Calculated properties

the product complex of the gas-phase ligand exchange InF3 + Ga(CH3)3 → In(CH3)F2 + Ga(CH3)2F, singlet by ωB97X-D3(BJ) -> In-F distance (bond that the reaction breaks) 2.11 Å, In-F Mayer bond order (bond that the reaction breaks) 0.39, Ga-C distance (bond that the reaction breaks) 4.76 Å, Ga-C Mayer bond order (bond that the reaction breaks) 0.00, In-C distance (bond that the reaction forms) 2.11 Å, In-C Mayer bond order (bond that the reaction forms) 1.12
gas-phase reaction In(CH3O)F2 + CH3OH → In(CH3O)2F + HF by ωB97X-D3(BJ) -> In-F distance (reacting bond in the first reactant) 1.94 Å, In-F Mayer bond order (reacting bond in the first reactant) 0.86, Hirshfeld charge on the In in the first reactant 0.92 e, H-O distance (reacting bond in the second reactant) 0.96 Å, H-O Mayer bond order (reacting bond in the second reactant) 0.98